Q: What does r²SCANh give for tetragonal Ca2GeHfO6 in I4/m?
A: The onset of strong absorption (10 per μm) is 6.992 eV, the reflectance at 589 nm is 10.25 %, the refractive index at 589 nm is 1.942, the extinction coefficient at 589 nm is 0.000, the refractive index at 193 nm is 2.459 and the extinction coefficient at 193 nm is 0.001.

Q: What does HSEsol give for orthorhombic Ag2CdCs2MgS4 in C222?
A: The onset of strong absorption (10 per μm) is 4.014 eV, the reflectance at 589 nm is 14.22 %, the refractive index at 589 nm is 2.211, the extinction coefficient at 589 nm is 0.000, the refractive index at 193 nm is 2.074 and the extinction coefficient at 193 nm is 1.363.

Q: What does r²SCAN give for cubic AgBC4P4 in P-43m?
A: The onset of strong absorption (10 per μm) is 3.368 eV, the reflectance at 589 nm is 15.08 %, the refractive index at 589 nm is 2.270, the extinction coefficient at 589 nm is 0.000, the refractive index at 193 nm is 1.005 and the extinction coefficient at 193 nm is 0.405.

Q: What does HSE06 give for Mg2PN3 in Cmc21 (+1.5% uniaxial strain along [001])?
A: The onset of strong absorption (10 per μm) is 6.436 eV, the reflectance at 589 nm is 10.23 %, the refractive index at 589 nm is 1.940, the extinction coefficient at 589 nm is 0.000, the refractive index at 193 nm is 2.523 and the extinction coefficient at 193 nm is 0.145.

Q: What does r²SCAN+D3(BJ) give for Te2O2SeS in Pm (-1% biaxial strain in the (001) plane)?
A: The onset of strong absorption (10 per μm) is 2.489 eV, the reflectance at 589 nm is 33.42 %, the refractive index at 589 nm is 3.738, the extinction coefficient at 589 nm is 0.089, the refractive index at 193 nm is 1.177 and the extinction coefficient at 193 nm is 1.794.

Task: estimate the HSE06 result for orthorhombic HfSe3Sr in Amm2.
Answer: onset of strong absorption (10 per μm) 2.034 eV, reflectance at 589 nm 31.98 %, refractive index at 589 nm 3.496, extinction coefficient at 589 nm 0.587, refractive index at 193 nm 1.838 and extinction coefficient at 193 nm 1.356

Task: estimate the revM06 result for tetragonal Hg3Mg2S5 in I-4m2.
Answer: onset of strong absorption (10 per μm) 3.598 eV, reflectance at 589 nm 15.23 %, refractive index at 589 nm 2.280, extinction coefficient at 589 nm 0.000, refractive index at 193 nm 2.190 and extinction coefficient at 193 nm 1.020

Task: estimate the r²SCAN+rVV10 result for orthorhombic MnO8Sc2Te in Cmmm (spins ferromagnetic).
Answer: onset of strong absorption (10 per μm) 2.874 eV, reflectance at 589 nm 20.08 %, refractive index at 589 nm 2.614, extinction coefficient at 589 nm 0.149, refractive index at 193 nm 2.189 and extinction coefficient at 193 nm 1.099

Q: What does HSE12 give for trigonal Al4As5Ga2P in P3m1?
A: The onset of strong absorption (10 per μm) is 3.492 eV, the reflectance at 589 nm is 26.46 %, the refractive index at 589 nm is 3.118, the extinction coefficient at 589 nm is 0.002, the refractive index at 193 nm is 2.159 and the extinction coefficient at 193 nm is 3.094.

Q: What does r²SCAN give for rhombohedral Nb2Os3Sn2 in R3m (-2% uniaxial strain along [0001])?
A: The onset of strong absorption (10 per μm) is 1.391 eV, the reflectance at 589 nm is 55.24 %, the refractive index at 589 nm is 5.773, the extinction coefficient at 589 nm is 2.392, the refractive index at 193 nm is 1.553 and the extinction coefficient at 193 nm is 2.575.

Q: What does rev-vdW-DF2 give for MoO3-II in P21/m (-0.5% biaxial strain in the (001) plane)?
A: The onset of strong absorption (10 per μm) is 2.931 eV, the reflectance at 589 nm is 23.55 %, the refractive index at 589 nm is 2.885, the extinction coefficient at 589 nm is 0.000, the refractive index at 193 nm is 1.788 and the extinction coefficient at 193 nm is 0.992.
When unstrained MoO3 (Pnma) is measured, the refractive index is 2.3.

Q: What does PBEsol give for orthorhombic Ba2BiO9ScSn2 in Cmmm?
A: The onset of strong absorption (10 per μm) is 2.995 eV, the reflectance at 589 nm is 20.47 %, the refractive index at 589 nm is 2.652, the extinction coefficient at 589 nm is 0.000, the refractive index at 193 nm is 2.127 and the extinction coefficient at 193 nm is 1.304.

Task: estimate the mBJ result for rhombohedral B6CaO12Pb2 in R-3.
Answer: onset of strong absorption (10 per μm) 6.306 eV, reflectance at 589 nm 6.027 %, refractive index at 589 nm 1.651, extinction coefficient at 589 nm 0.000, refractive index at 193 nm 2.400 and extinction coefficient at 193 nm 0.372

Q: What does HSE06 give for ilmenite-type GeO3Zn in R-3?
A: The onset of strong absorption (10 per μm) is 5.587 eV, the reflectance at 589 nm is 9.711 %, the refractive index at 589 nm is 1.905, the extinction coefficient at 589 nm is 0.000, the refractive index at 193 nm is 2.170 and the extinction coefficient at 193 nm is 0.251.

Task: estimate the PBE0-1/3 result for tetragonal Ge2S8SiSn in P-4.
Answer: onset of strong absorption (10 per μm) 5.068 eV, reflectance at 589 nm 16.02 %, refractive index at 589 nm 2.334, extinction coefficient at 589 nm 0.000, refractive index at 193 nm 3.013 and extinction coefficient at 193 nm 0.787

Q: What does B3PW91 give for monoclinic AsGeS3 in C2/m (on the lattice of SiAsS3)?
A: The onset of strong absorption (10 per μm) is 3.060 eV, the reflectance at 589 nm is 27.64 %, the refractive index at 589 nm is 3.217, the refractive index at 193 nm is 1.923 and the extinction coefficient at 193 nm is 2.011.
In the lab, AsGeS3 (amorphous) shows a refractive index of 2.3 (at 632.8 nm, after light exposure, film under 100 nm thick, spectrophotometry).